First-principles data

tetragonal Co1 Ga8 Zr2 (space group #123)
functional: DFT (r2SCAN)
density: 7.41 g/cm³
energy above competing phases: 9 meV/atom
cohesive energy: 3.97 eV/atom
states at Fermi level: 0.36 per eV per atom

NpRh4Zn3 (space group P4/mmm)
functional: r²SCAN, for the best-conducting or the mean polarisation
remark: above a zero of ε1 at 0.74 eV that is too damped to count
energy of the lowest plasmon for the best-conducting or the mean polarisation: 13.77 eV

hexagonal Al1 Fe3 Nb2 (space group #194), (20-23) slab
functional: DFT (r2SCAN)
surface energy: 2.69 J/m²

Al5As3S3 (space group Cm), start: r²SCAN, carriers: holes
functional: G₀W₀@r²SCAN, with spin-orbit coupling where it matters, averaged at 300 K, over all directions
mean hole mass by G0W0: 0.472 mₑ

Rb2PbCl6 (space group Fm-3m)
functional: DFT (r2SCAN)
energy of formation: -1.56 eV per atom
experiment: formation enthalpy = -1293 kJ/mol, or -1.489 eV/atom (single crystal, 298 K)

Fe8Co2Si (space group C2/m)
functional: r²SCAN+DMFT at 600 K with a fixed double counting, paramagnetic, with an assumed rate for phonons
resistivity at 600 K by DMFT: 99 μΩ cm
paramagnet's Seebeck coefficient at 600 K by DMFT: -1 μV/K

tetragonal Ca3 Ga2 Ge1 O12 Sn2 (space group #142)
functional: hybrid DFT (HSE06)
calculated least direct gap: 4.52 eV
density: 5.10 g/cm³
energy above competing phases: -36 meV/atom

double perovskite Ba2ZnWO6
functional: perturbation theory (r²SCAN+U)
electronic permittivity, as AMSET was given it: 4.5

orthorhombic In3 Sc7 (space group #65)
functional: r²SCAN+rVV10
energy of formation: -0.39 eV per atom

orthorhombic NiGe (space group Pnma), (101) surface, no spin
functional: DFT (r2SCAN)
surface energy: 1.50 J/m²

monoclinic I3 Nd1 Sc1 (space group #12)
functional: r²SCAN+rVV10
energy of formation: -1.24 eV per atom

orthorhombic Pt1 Si1 Y2 (space group #38)
functional: DFT (r2SCAN)
shear modulus: 43 GPa
Young's modulus: 112 GPa